Simulation summary

WSTe [P-3m1] was studied in PBE+D3(BJ), where its mass density equals 9.204 g/cc, its mean nearest-neighbour distance equals 2.522 Å, its cell parameter a equals 3.321 Å, its c-axis lattice parameter equals 12.98 Å and its average W-site bond length (6 nearest neighbors) equals 2.570 Å.

Within GGA-PBE, cubic IrCoNiAl [No. 216] is found to have a mass density of 11.16 g/cc, a mean nearest-neighbour distance of 2.534 Å, a cell parameter a of 5.852 Å and an average Ir-site bond length (8 nearest neighbors) of 2.534 Å.

Within GGA-PBEsol, tetragonal ordered Hg<sub>1.5</sub>Cd<sub>1.5</sub>Sb<sub>2</sub> [No. 111] (under an applied pressure of 6 GPa) is found to have a mass density of 8.604 g/cc, a mean nearest-neighbour distance of 2.811 Å and an average Hg-site bond length (4 nearest neighbors) of 2.829 Å.

Experimentally, ZnSe (F-43m) has a density of 5.27 g/cm³ (zincblende) and a = 5.667 Å (zinc blende, 300 K). Within GGA-PBE, zinc selenide is found to have a mass density of 5.088 g/cc, a mean nearest-neighbour distance of 2.483 Å, a cell parameter a of 5.733 Å and an average Zn-site bond length (4 nearest neighbors) of 2.483 Å.